compound & method & remark & energy change on segregation from the lowest-energy site in bulk Ru (negative if energetically favourable) [eV] \\
\hline
Re diffusion along the Σ7 (21-30)[0001] symmetric tilt grain boundary in hcp Ru & GGA-PBEsol & the same calculation in r2SCAN missed its lab check & -0.17 \\